crystal; symmetry; system; method; calculated smallest direct gap [eV]
SnPt2Se6; P-31m; sheet, 1 layer; DFT-LDA; 1.654
orthorhombic ordered CdSe0.5Te0.5; #26; -; r2SCAN+rVV10; 0.960
trigonal Ba2CdZnO2S2(11-20); #156; film 4.1 angstroms in thickness; r2SCAN meta-GGA; 2.918
orthorhombic RbSrCl3(001); #62; film 7.6 angstroms in thickness; HSE06 hybrid DFT; 5.810